DFT results

4H-cadmium(II) bromide by DFT-HSE06 → calculated electronic band gap 4.06 eV; vs experiment: CdBr2 (R-3m): band gap 4.5 eV
Cs2NaAuBr6 (cesium sodium gold bromide) (I4/mmm) by HSEsol → calculated electronic band gap 1.66 eV
bismuthyl iodide (I4/mmm) by DD-r2SCANH with spin-orbit coupling → calculated electronic band gap 2.37 eV; vs experiment: BiOI (P4/nmm): band gap 1.89 eV
Ba3SrO4 (Pm-3m) by GW (G0W0 from r2SCAN) → calculated electronic band gap 4.05 eV